Calculated properties

Within r²SCAN + SOC, La2FeRu3 (#166) is found to have a magnetic anisotropy constant K of 1.13 MJ/m³, a MAE of 0.79 meV per magnetic atom, a μ₀H_a of 7.0 T, a magnetic hardness parameter √(K/(μ₀M_s²)) of 2.95 and a BH_max limit of 32 kJ/m³.

Ba2BiInSe5 (Cmc21) was studied in r²SCAN + SOC, where its Seebeck coefficient α at 600 K without doping equals -313 μV/K.

Within r²SCAN + SOC, MgCrRh2 (#225) is found to have an orbital moment of Cr for c-axis magnetisation of -0.003 μB and a local orbital moment on Cr for spin quantisation along the a axis of 0.001 μB.

Within r²SCAN+rVV10, Cc BiScO3(010) on Pnma CaZrO3(001) is found to have an interfacial dipole energy of -0.38 eV.

Within r²SCAN + SOC, Cd2PaVO6 (#146) is found to have a magnetic anisotropy constant K of -0.11 MJ/m³ and a MAE of -0.086 meV per magnetic atom.

Ag3Sb on InAlAs2(001) was studied in r²SCAN with HSE06 band edges (remark: this method failed its lab check), where its Schottky barrier Φn equals 0.63 eV.

Within DFT-r2SCAN, Ir-193 Moessbauer spectrometry of IrAu2Sn4 (#12) is found to have a quadrupolar splitting for Ir of 1.18 mm/s, an electric field gradient Vzz at Ir of 7.37 ×10²¹ V/m² and an Ir-site field-gradient asymmetry parameter of 0.50.

Y3ZrFe8 (#160) was studied in r²SCAN + SOC, where its orbital moment of Zr for c-axis magnetisation equals -0.025 μB and its local orbital moment on Zr for spin quantisation along the a axis equals -0.025 μB.

the junction between In0.3125Ga0.6875As and In0.5Al0.125Ga0.375As0.6875Sb0.3125, (001) orientation, at the in-plane lattice constant of InP was studied in HSE06 + SOC, where its conduction band discontinuity ΔEc (positive if higher in In0.5Al0.125Ga0.375As0.6875Sb0.3125) equals 0.203 eV, its valence band discontinuity ΔEv (positive if higher in In0.3125Ga0.6875As) equals -0.268 eV and its calculated bandgap of In0.5Al0.125Ga0.375As0.6875Sb0.3125 equals 0.581 eV.

Ca4PtAg3 (#123) was studied in DFT-r2SCAN, where its electric field gradient Vzz at Pt equals -4.90 ×10²¹ V/m² and its Pt-site field-gradient asymmetry parameter equals 0.00.

Within DFT-r2SCAN, Pd2IrO6 (#58) is found to have an electric field gradient Vzz at Ir of -20.0 ×10²¹ V/m², an Ir-site field-gradient asymmetry parameter of 0.53, a size of the Ir NMR quadrupolar coupling CQ of 394 MHz and a frequency of the uppermost Ir NQR line of 206 MHz.

Within r²SCAN+rVV10, a TiSi2 (010) (Fddd)/SiO2 (101) (I-42d) stack is found to have a d_min (film–substrate) of 1.80 Å.